Al3NAs2 (I-4m2) / r2SCAN / calculated band gap: 0.66 eV
Ga<sub>2</sub>PSb (P-4m2, #115), 17% unlike-species pairs, P-4m2 ordering / SevenNet-0 (machine-learned potential) / energy relative to the P-4m2 order with 33% unlike pairs: -1.272 meV/atom
cubic lead hafnate (Pm-3m, #221) / optB88-vdW / bulk modulus: 174 GPa; vs experimental value: PbHfO3 (orthorhombic perovskite, Pbam): bulk modulus 142 GPa
H2CoO2 (P-3m1), -1% biaxial strain in the (0001) plane / r²SCAN+rVV10 / strain normal to the (0001) plane: 0.883 %
SnPtS<sub>4</sub> (P2/m, #10), biaxial ε<sub>∥</sub> = +2%, (100) plane / PBE / calculated smallest direct gap: 0.787 eV
SnSi<sub>2</sub>Ge<sub>3</sub> (Cm, #8), 50% unlike-species pairs, Cm ordering / LDA / formation energy: 0.06 eV/atom
GeSb2SeTe3, sheet, +1% biaxial strain in its plane / HSE06@PBE / calculated smallest direct gap: 0.736 eV
MgZnSe<sub>2</sub> (R-3m, #166), uniaxially strained by +1% along [0001] / WC (remark: doubtful: the gap is so narrow that the bands may be inverted) / mean electron effective mass: 0.21 m_e